Computed values

transition-state theory on ωB97M-V//r2SCAN+rVV10 predicts that the reaction Zn(C2H5)2(g) → ZnC2H5* + C2H5* (dissociative adsorption; ZnC2H5 goes to the As atom and C2H5 to the In atom) at two bonded surface atoms (bare In and bare As) on clean InAs(110) (1.57 nm² cell) (remark: r2SCAN+rVV10 missed its lab check on barriers) has a log10 k (s⁻¹) for barrier crossing from the adsorbed state, 400 °C of 9.2, a log10 k (s⁻¹) for barrier crossing from the adsorbed state, 550 °C of 9.8 and a log10 k (s⁻¹) for barrier crossing from the adsorbed state, 700 °C of 10.1. transition-state theory on HSE06-D3(BJ)//r2SCAN+rVV10 gives the reaction O-SnMe3* + H2O → O-SnMe2(OH)* + CH4 (co-reactant's ligand exchange; following O-H* + SnMe4 → O-SnMe3* + CH4; the grafted Sn is bonded to one O of the surface) on hydroxylated rutile-phase SnO₂(110) bearing 4.7 terminal and 4.7 bridging OH groups per nm² (surface cell area 1.29 nm²) (remark: r2SCAN+rVV10 missed its lab check on barriers; other bonds change too; sensitive to the slab's thickness) a log10 k (s⁻¹) for barrier crossing from the adsorbed state, 300 °C of -1.0 and a log10 k (s⁻¹) for barrier crossing from the adsorbed state, 400 °C of 0.9. HSE06 predicts that substitutional nitrogen (N_O) near the interface in an amorphous Al₂O₃-on-InGa₃Zn₂O₈ stack, both layers amorphous (mixed Al/Ga/Zn coordination (1/1/1), 0.2 Å inside a-InGa₃Zn₂O₈ from interface 1) (remark: one site in one model; a nearby site is lower; a lower state of another sort isn't counted; includes a wider rearrangement of the stack; not converged with the cell's size; this method missed its lab check) has a +3/+2 trap level above the valence band edge of amorphous Al₂O₃ of 1.50 eV and an energy from the +3/+2 transition level up to the amorphous Al₂O₃ CBM of 3.94 eV. r2SCAN-D4/SMD//B3LYP-D4 gives Ge–Cl bond cleavage in Ge(OH)₃-Cl by HCl in aqueous solution (associative mechanism, 3 additional explicit waters, preformed etchant complex at 1 mol/L) (remark: this method missed its lab check; the change with temperature is unreliable) a log10 of the per-bond transition state theory rate in s⁻¹ at 80 °C with 1 M preformed etchant complex of 8.4. PBEsol on HSE06 geometries gives Al on Si's site next to Ti on Si's site in β-Si3N4 [P63/m] (charge 0, spin 1/2, about C1 symmetry, nucleus: Al with 4 N at 1.81 to 1.90 Å, part of the defect, 1.9 Å from the atom with the most spin) a ²⁷Al nuclear quadrupole coupling constant (NQCC) of 6.03 MHz and a N↑ − N↓ in the atom's Voronoi cell of -0.001 electrons. harmonic transition-state theory on RPBE//rev-vdW-DF2 predicts that the reaction Mo(CH2CHCH2)Cp(CO)* → Mo(CH2CHCH2)(CO)* + (Cp)* on Mo(321) (remark: an adsorbate's ring lies on the surface, and has nearly left its metal; the saddle is mainly another motion than the bond's breaking) has a base-10 logarithm of the forward reaction rate constant in s⁻¹ at 200 °C of 11.1, a base-10 logarithm of the forward reaction rate constant in s⁻¹ at 300 °C of 11.4 and a base-10 logarithm of the forward reaction rate constant in s⁻¹ at 400 °C of 11.6. HISS predicts that a V_Si-Zr_Si pair in quartz (SiO₂) [#154] (spin-polarized, total moment 0 μB at charge state -2 and 1 μB at charge state -3, not the lowest-energy structure but a metastable one at charge state -2) (remark: it has rearranged away from the named sites; the same atoms are lower as another defect; a lower electronic state was found; one charge is never the lowest (negative U); an unsure charge correction; other motions may carry the capture; one vibration describes it poorly; such barriers missed their lab check, and real ones can be far lower) has a hole capture barrier from Marcus theory (initial charge state -3) of 0.08 eV. DD-PBE0 on HSE06 geometries predicts that Al on Zr's site next to Cl on O's site in monoclinic ZrO2 [P21/c] (charge +1, spin 1/2, on the O site with 3 Zr at a mean 2.09 Å, about C1 symmetry, nucleus: O with 1 Al at 1.97 Å and 3 Zr at 2.18 to 2.60 Å, 2.65 Å from the atom with the most spin) (remark: this charge is never the stable one) has an isotropic ¹⁷O HFCC of -8.97 MHz, an axial component of the ¹⁷O hyperfine tensor, (A∥ − A_iso)/2 of -8.90 MHz and a N↑ − N↓ in the atom's Voronoi cell of 0.051 electrons. ωB97M-V/SMD//B3LYP-D4 with no outer waters predicts that the aqueous conversion of [Ru(C6H4O2)2(OH)(H2O)]²⁻ (octahedral, doublet, ligand bound by 4 phenolic O) to [Ru(C6H4O2)2(OH)(H2O)2]²⁻ (octahedral, doublet, ligand bound by 3 phenolic O) (balanced by liquid water; ligand, in any protonation state: catecholate) (remark: not checked against measurements) has a standard Gibbs energy change (ΔG°, 25 °C) of 36.8 kJ mol⁻¹. r2SCAN ΔSCF on r2SCAN+rVV10 geometries predicts that an O atom (bonded to H, and to Ti of the surface) of intact adsorbed OH on TiN(111), with a full layer of NH in the places of the next N (coverage 1.08 per nm²) (remark: not checked against measurements; an idealized termination; a bond of the surface opens) has a XPS chemical shift of O 1s vs. O bonded to 2 H in H₂O(g) (adsorbate-free surface work function added) of -5.01 eV, an initial-state O 1s binding energy shift (vs. O bound to 2 H in gaseous H₂O, work function of the adsorbate-free surface added) of -0.89 eV and a final-state (FS) term of the O 1s CLS (ref. O bound to 2 H in H₂O gas, adsorbate-free surface WF added) of -4.12 eV. r2SCAN+rVV10 on r2SCAN geometries gives the recoil ejection of F from the surface of AlN(0001) with three F for every four top Al atoms (outward normal impulse on the fluorine atom, bound to the surface via 2 aluminum neighbors and recessed 0.49 Å from the highest atom, 1.00 nm² simulation cell at 0 K) (remark: not checked against measurements) a ΔE for removal of neutral F to infinity (all atoms frozen) of 7.20 eV. rev-vdW-DF2 gives a single Zn_Si defect 5.3 Å beneath the Si-terminated ZrSi₂(021) surface (b > a > c) (remark: this method missed its lab check on pure metals) a substitution energy of Zn for Si relative to bulk Zn and bulk Si of 0.74 eV.